Simulation summary

| formula | symmetry | functional | slope of ln(magnetic moment) vs. ln(volume) | K [GPa] |
|---|---|---|---|---|
| Y8Ge5Se | I-4 | DFT-r2SCAN | 0.43 | 70.6 |